InGaZnO4 (amorphous), O atom (neighbours Zn at 2.03 Å (which has 5 O), In at 2.04 Å (4 O), Zn at 2.04 Å (4 O), Zn at 2.15 Å (4 O); 2.38 Å from the defect) at an O vacancy holding one H (charge +1; as H on metal; the missing O was bonded to 1 In, 1 Ga and 1 Zn; nearest metals Ga at 1.8 Å, Zn at 2.1 Å, In at 2.4 Å, Zn at 3.0 Å and Ga at 3.5 Å)
functional: HSE06 ΔSCF on r2SCAN geometries
remark: not checked against measurements; a learned potential made the glass; includes a lasting rearrangement of the glass; without the cell's charged background, about 0.2 eV higher per unit of positive charge
core-level O 1s binding-energy shift (relative to its element's mean in the defect-free film): 0.17 eV